Simulation summary

gaseous IF4⁻, singlet, anion of: iodine tetrafluoride; ωB97X-D3(BJ); Hirshfeld charge of the iodine atom 0.47 e; Hirshfeld net atomic charge on each fluorine -0.37 e